orthorhombic vanadium telluride (VTe3) (Cmcm), (010) surface plane by r²SCAN+rVV10 => work function 5.00 eV
monoclinic Bi3Sb2Br2F13 (Cc) by r²SCAN+D4 => volume 16.5 Å³ per atom
monoclinic Ba4Sr4Y4Al3SiO17N2F (Cm), shells: N 2p O 2p by PBEsol-1/2 on N 2p and O 2p => excess of the least direct gap over the band gap in PBEsol-1/2 on N 2p and O 2p 0.04 eV
trigonal rhodium gold germanide (RhAuGe2) (P-3m1) by r²SCAN => volume 17.4 Å³ per atom
triclinic V7SiO20 (P-1) by r²SCANh => formation energy -2.41 eV per atom
rhombohedral lithium lanthanum iron oxide (LiLa2FeO6) (R-3) by HSE => calculated band gap 2.78 eV
TlLa7GaAl7O24 (R3), (10-10) surface by r²SCAN => surface energy 1.51 J/m²
hexagonal Li3Sb(OH)6Cl2 (P63mc) by HSE => calculated least direct gap 4.86 eV
rhombohedral magnesium chromate(VI) (MgCrO4) (R-3c) by HSE => calculated least direct gap 3.92 eV
BiInO3 (Pna21) by HSE => calculated least direct gap 4.31 eV, calculated band gap with spin-orbit coupling 3.75 eV
orthorhombic NaLi10Ca4NbSi4S20 (I222) by r²SCAN+rVV10 => formation energy -1.48 eV per atom
triclinic tetraphosphorus decasulfide (P4S10) (P-1) by r²SCAN+D4 => bulk modulus 9 GPa